When cubic HfCd2 [Fd-3m, no. 227] is calculated with vdW-DF-C09, the DOS near E_F (about ±0.2 eV) is 1.250 states/eV per atom, the modulus of rigidity (Hill average) is 53.87 GPa, the E_VRH is 139.1 GPa, the C11 is 178.7 GPa, the C12 is 77.45 GPa and the C44 is 56.14 GPa.
Experimentally, Pt (Fm-3m) has a C44 of 76.5 GPa (single crystal, 300 K), a Poisson's ratio of 0.387 (polycrystal, 291 K, pure, cast), a longitudinal speed of sound of 4152 m/s (polycrystal), a transverse speed of sound of 1.76 km/s and a Debye temperature of 229 K (calorimetric, low-temperature limit). We ran RPBE on Pt and found that its C44 is 56.48 GPa, its VRH Poisson's ratio is 0.400, its longitudinal wave speed c_L in a polycrystal is 3.822 km/s, its transverse sound velocity v_t of the polycrystalline aggregate is 1.562 km/s and its Debye temperature (elastic) is 209.5 K.
When an atomically thin sheet of NbSeTe is calculated with HSE03, the calculated electronic band gap is 0.00 eV.
Experiment gives ZrO2 (phase not stated) a static permittivity of 25 (gate dielectric). When anatase-type ZrO2 [I41/amd, no. 141] (uniaxial strain ε = -2.25% along [001]) is calculated with DFT (PBEsol), the total (electronic + ionic) dielectric constant is 16.0.
When tetragonal Si2CGe [P-4m2, no. 115] ((001) in-plane biaxial strain of +2%) is calculated with LDA (VWN), the DOS near E_F (about ±0.2 eV) is 0.149 states/eV per atom.
When skutterudite LaOs4Sb12 (pressurized to 8 GPa) is calculated with r2SCAN+SOC (remark: doubtful), the DOS near E_F (about ±0.4 eV) is 0.293 states/eV per atom.
When hexagonal La2O3 [P-3m1] (-0.75% biaxial strain in the (10-10) plane) is calculated with WC (remark: doubtful), the m_e* is 1.32 mₑ.
When orthorhombic Mg2Zn3SeTe4 [Imm2, no. 44] is calculated with DFT (LDA), the reciprocal of the direction-averaged inverse hole effective mass is 0.278 mₑ.
We ran PBEsol+SOC on hexagonal AlNbC2 [P63mc, no. 186] (keeping the GaNbC2 lattice) and found that its m_e* is 0.35 mₑ.
When orthorhombic TaNb4N5 [Amm2, no. 38] ((001) in-plane biaxial strain of -1.6%) is calculated with DFT (LDA), the DOS near E_F (about ±0.2 eV) is 0.114 states/eV per atom.
As measured, AgI (phase not stated) has a band gap of 2.8 eV (direct). We ran HSE06@PBE on NaCl-type AgI and found that its calculated electronic band gap is 1.76 eV.
When trigonal NbMoS3Se [P3m1, no. 156] (pressurized to 3 GPa) is calculated with r2SCAN+D3(BJ), the volume strain ε_V is -5.040 %.